Y3Mg3RhPtCu (P-6, #174) by r2SCAN → unscreened intraband plasma energy 3.34 eV, minimum unscreened ħω_p over polarizations 2.64 eV, lowest plasmon energy 12.17 eV, plasmonic quality factor −ε_1/ε_2 at 633 nm 0.42, solar energy absorption of an opaque layer 35 %, visible light transmission (VLT) through a 10 nm film 28 %